DFT results

Compound; Space group; Theory; Magnetocrystalline anisotropy constant [MJ/m³]; MCA energy [meV per magnetic atom]
Ta2VMn; P4/mmm; r2SCAN+SOC; -0.99; -0.37